DFT (r2SCAN) predicts that Cd5TeS4 (space group I-4m2, no. 119) has a K0 of 56 GPa.
DFT (r2SCAN) predicts that Zr2Mo2C3 (space group C2/m, no. 12) has a K0 of 217 GPa.
DFT (r2SCAN) gives ZnMoN2 (space group P6_3mc, no. 186) a K0 of 259 GPa.
DFT (r2SCAN) predicts that Y3RuIn (space group Pm-3m, no. 221) has a K0 of 59 GPa.
DFT (r2SCAN) gives LiMnO4·3H2O (space group P63mc) a K0 of 24 GPa.
DFT (r2SCAN) predicts that Ni8GeSi7 (space group P-1) has a K0 of 176 GPa.
DFT (r2SCAN) predicts that RbCrV2O7 (space group P2/c, no. 13) has a K0 of 70 GPa.
DFT (r2SCAN) predicts that Heusler ScAu2In has a K0 of 117 GPa.